## Zr3GeO8(001) deposited on ZrS3(001)
r2SCAN+rVV10 results
interfacial dipole shift: 0.32 eV

## Ge4As2Te7(0001) deposited on PbS(111)
r2SCAN+rVV10 results
interfacial dipole shift: 0.39 eV

## AuSn(10-11) deposited on Ca2Ge(100)
r2SCAN+rVV10 results
interfacial dipole shift: 2.07 eV

## NbP(001) deposited on AlInN2(010) [wurtzite (10-10)]
r2SCAN+rVV10 results
interfacial dipole shift: 0.55 eV